InAlP₂ (P-4m2) with a substitutional Mg concentration of 3.4×10²⁰/cm³ (3.12% of Al lattice sites), ordered alloy, periodic array of neutral dopants, at the undoped r2SCAN lattice, no spin-orbit coupling by TASK on r2SCAN geometries (remark: not checked against measurements) => EV − EF 0.146 eV, EC − EF 2.706 eV
Si₃Ge (P-4m2) with a substitutional B concentration of 1.9×10²⁰/cm³ (0.521% of Si lattice sites), ordered alloy, periodic array of neutral dopants, site beside 4 Si, at the undoped r2SCAN lattice, site symmetry -42m, no spin-orbit coupling by LAK on r2SCAN geometries (remark: not checked against measurements; another form is close in energy, and other methods may prefer it) => rigid-band Fermi energy measured downward from the valence band edge of the dopant-free host at matched hole density 0.120 eV, DOS at the Fermi level in the rigid-band approximation (undoped host, same hole density) 2.6e+21 per eV per cm³